First-principles data

FrCsPtH2 [I4mm, tetragonal] ((3,3) superlattice) was studied in DFT-PBEsol, where its volume equals 25.4 Å³ per atom.

Within DFT (r2SCAN), AuIn [P63/mmc, hexagonal] is found to have a bulk modulus of 86 GPa.